[hybrid DFT (HSE06)] monoclinic HfO2 (space group P2_1/c, #14), In–F complex (InHf–FO), charge -1, spin 1/2, on the O site with 3 Hf at a mean 2.08 Å, about C1 symmetry, nucleus: O with 2 Hf at 2.01 to 2.02 Å and 1 In at 2.29 Å, 2.29 Å from the atom with the most spin (remark: this charge is never the stable one): a_iso(¹⁷O) = -41.7 MHz, uniaxial hyperfine constant b of the oxygen-17 nucleus (A∥ = a + 2b) = -4.89 MHz, C_Q(¹⁷O) = 0.99 MHz, η_Q = 0.48, integrated spin magnetization in the atom's Voronoi volume = 0.041 electrons, l = 0 projected spin population in the atom's PAW sphere = 0.005 electrons